When S [P3221] (at 1 GPa) is calculated with r²SCAN, the calculated minimum direct energy gap is 2.159 eV.
We ran PBE0 on NaScZr2O6 [Amm2] and found that its calculated minimum direct energy gap is 5.859 eV.
We ran LDA on ordered ScGa0.5Al0.5O3 [R3] and found that its calculated minimum direct energy gap is 4.385 eV.
We ran HSE06@PBE on Cd2ZnTe3 [P3m1] (-3.6% biaxial strain in the (0001) plane, other dimensions held) and found that its calculated minimum direct energy gap is 1.423 eV.
We ran GGA-PBE on ordered YTa0.5Nb0.5O4 [C2] ((001) plane strained biaxially by -1%) and found that its calculated minimum direct energy gap is 3.835 eV.
We ran HSE06@PBE on AgCd2AlS4 [Pmn21] ((001)-plane biaxial strain: +3%, cell clamped out of plane) and found that its calculated minimum direct energy gap is 2.471 eV.
We ran HSE06@PBE on SrI2 [Fm-3m] and found that its calculated minimum direct energy gap is 4.056 eV.
We ran PBE0 on ordered Si0.5Ge0.5 [Imm2] and found that its calculated minimum direct energy gap is 1.682 eV.